Computed values

crystal; system; functional; result
Ta-O scission intermediate (Ta₂O₅ model cluster: TaO(OH)₂-OTaO(OH)₂, etchant: HCl, solvent: water); "3 further explicit waters, etchant at 1 mol/L, its parts already together, a path on which the metal first binds the new group; at this point: with the bond whole and a new group other than water on the metal"; B3LYP-D4/C-PCM; "Ta–O distance to the leaving group 2.131 angstrom; Ta–Cl bond distance (new bond) 2.495 angstrom; bond angle between the newly attached and departing groups 80 °"
gaseous TaOF3; -; PBE0-D3(BJ); "Ta-L bond length (L bound through O) 1.701 angstrom; Ta-L bond length (L bound through F) 1.859 angstrom; q_IAO of the central Ta 2.04 e; net Bader charge on the Ta center 2.97 e"
TaCl₅ + H₂O₂ → Ta(OOH)Cl₄ + HCl (gas-phase protonolysis); -; ωB97X-D3(BJ); "newly formed Ta–O bond distance in product 1 1.95 angstrom; Mayer bond order of the first product's new tantalum–oxygen bond 1.36; charge on Ta in the first product from Hirshfeld population analysis 0.62 e; length of the newly formed H–Cl bond in the second product 1.28 angstrom; MBO of the newly formed H–Cl bond in product 2 0.99"
gaseous TaO2Br⁻; doublet, anion of: bromodioxotantalum; ωB97X-D3(BJ); "Ta–O distance (center to ligand) 1.760 angstrom; r(Ta-Br) 2.557 angstrom; angle subtended at Ta by Br and O 119 °; O–Ta–O interatomic angle 112 °"
gaseous TaOCl2; name: dichlorooxotantalum; ωB97X-D3(BJ); "r(Ta-O) 1.701 angstrom; Ta–Cl distance (center to ligand) 2.296 angstrom; Cl–Ta–Cl interatomic angle 131 °; angle subtended at Ta by Cl and O 115 °"
transition state in the aqueous cleavage of the Ta-O bond of TaO(OH)2-OTaO(OH)2 (a cluster model of Ta2O5) by acid hydrolysis with H3O⁺; "4 further explicit waters, etchant at 1 mol/L, hydrolysis; at this point: Ta-O breaks"; B3LYP-D4/C-PCM; "Ta–O distance to the leaving group 3.100 angstrom; modulus of the imaginary frequency ωi 65 1/cm"
third transition state in the aqueous cleavage of the Ta-O bond of TaO(OH)2-OTaO(OH)2 (a cluster model of Ta2O5) by two HF; "3 further explicit waters, etchant at 1 mol/L, its parts already together, a path on which the metal first binds the new group; at this point: 2 H transfers"; B3LYP-D4/C-PCM; "Ta–O distance to the leaving group 2.001 angstrom; modulus of the imaginary frequency ωi 123 1/cm"
TaI₅ + CH₃OH → Ta(CH₃O)I₄ + HI (gas-phase protonolysis); -; ωB97X-D3(BJ); "newly formed Ta–O bond distance in product 1 1.84 angstrom; Mayer bond order of the first product's new tantalum–oxygen bond 1.28; charge on Ta in the first product from Hirshfeld population analysis 0.44 e; length of the newly formed H–I bond in the second product 1.61 angstrom; MBO of the newly formed H–I bond in product 2 0.99"
gaseous TaO(NH2)3; name: triamidooxotantalum; ωB97X-D3(BJ); "r(Ta-O) 1.719 angstrom; Ta–N distance (center to ligand) 1.997 angstrom; N–Ta–N interatomic angle 111 °; angle subtended at Ta by N and O 108 °"
gaseous TaOF2⁺; singlet, cation of: difluorooxotantalum; ωB97X-D3(BJ); "r(Ta-O) 1.670 angstrom; Ta–F distance (center to ligand) 1.822 angstrom; F–Ta–F interatomic angle 110 °; angle subtended at Ta by F and O 106 °"
gaseous Ta(OMe)⁻; quartet, anion of: methoxotantalum; ωB97X-D3(BJ); r(Ta-O) 1.948 angstrom
transition state 1 in the aqueous-phase Ta–O scission of the Ta₂O₅ model cluster TaO(OH)₂-OTaO(OH)₂ by H₃PO₄; "3 further explicit waters, etchant at 1 mol/L, a path on which the metal first binds the new group; at this point: Ta-O forms"; B3LYP-D4/C-PCM; "Ta–O distance to the leaving group 1.916 angstrom; modulus of the imaginary frequency ωi 156 1/cm; interatomic distance r(Ta-O) for the developing bond 2.761 angstrom; angle between the incoming and leaving groups at the reaction center 78 °"